Calculated properties

Calculations on CsRuH₂Cl₈ [C2/m, no. 12] with r2SCAN+rVV10 yield a calculated least direct gap of 0.93 eV.
With r2SCAN+rVV10, we obtain for Fr₂Li₂P₂Se₆ [C2/m, no. 12] a field gradient Vzz (Fr) of 18.6 ×10²¹ V/m², a field gradient's asymmetry (Fr) of 0.30, a field gradient Vzz (Li) of 0.157 ×10²¹ V/m², a field gradient's asymmetry (Li) of 0.80, a quadrupole coupling size (Li) of 0.152 MHz and a highest NQR line (Li) of 0.084 MHz.
Calculations on La2YIn [P4/mmm] with r²SCAN yield a field gradient Vzz (In) of 2.36 ×10²¹ V/m², a field gradient's asymmetry (In) of 0.00, a quadrupole coupling size (In) of 44.1 MHz and a highest NQR line (In) of 7.35 MHz.
With r²SCAN, we obtain for Ba₂LaPd₉ [R-3m, no. 166] a mean interband ε2 from 800 to 2500 nm of 28.
With r²SCAN, we obtain for BaLuSi4N7 [P63mc] a mean electron effective mass of 0.49 electron masses.
With r2SCAN+rVV10, we obtain for Rb₂ThCl₈ [C2/m, no. 12] a nearest neighbours (Cl–Cl) of 2.06 Å, a nearest neighbours (Th–Cl) of 2.69 Å and a nearest neighbours (Rb–Cl) of 3.18 Å.
With r²SCAN, we obtain for Fe₂CuAl₂ [R-3m, no. 166] a nearest neighbours (Fe–Fe) of 2.46 Å and a nearest neighbours (Cu–Al) of 2.50 Å.
With r²SCAN, we obtain for NiAlAm₃S₇ [P6₃, no. 173] a site moments (Am) of 5.90 μB.
Calculations on NaLi₂MnH₆ [R3, no. 146] with r²SCAN yield an electrons per atom (filled shells, Mn 3d) of 5.8, a band centre from the valence band top (filled shells, Mn 3d) of -2.69 eV, an electrons per atom (filled shells, H 1s) of 1.4 and a band centre from the valence band top (filled shells, H 1s) of -4.35 eV.
With r2SCAN+rVV10, we obtain for CsPuSiS₄ [P-1, no. 2] an electrons per atom (filled shells, S 3p) of 4.7 and a band centre from the valence band top (filled shells, S 3p) of -2.88 eV.
With r²SCAN, we obtain for MgAg₄ [C2/m, no. 12] a states at the Fermi level per eV per atom of its element (Ag 4d) of 0.035.
Calculations on Bi3Te2S2 [C2/m] with r2SCAN+rVV10 yield an elastic constant (C11) of 61.9 GPa, an elastic constant (C12) of 26.3 GPa, an elastic constant (C13) of 18.4 GPa, an elastic constant (C22) of 31.3 GPa, an elastic constant (C23) of 34.1 GPa and an elastic constant (C33) of 51.4 GPa.